Crystal; Space group; Theory; Remark; Heat of formation [eV/atom]
tetragonal Na2CdSnS4; I-4; GGA-PBEsol; -; -0.8
trigonal Ge3SeTe2; P3m1; GGA-PBEsol; -; -0.1
trigonal Ga3PSb2; P3m1; r²SCAN; doubtful: it includes the strain energy of another functional's geometry; -0.3
hexagonal Zr2CoGa3; P63/mmc; r²SCAN; -; -0.5
monoclinic Nb8ReWMo2; C2/m; MACE-MPA-0 (machine-learned potential); -; -0.1
triclinic BeAg2SnTe3S; P1; BEEF-vdW; -; -0.2
SiSn; Pmna; HSE; doubtful: it includes the strain energy of another functional's geometry; 0.1
orthorhombic CrCo5; Amm2; MACE-MPA-0 (machine-learned potential); -; 0.0